DFT results

crystal & symmetry & system & method & remark & highest Γ-point phonon frequency [cm^-1] \\
\hline
Ti2CuAg3 & P-6m2 & (11-20) plane strained biaxially by -1.5% & r2SCAN & without LO-TO splitting & 241 \\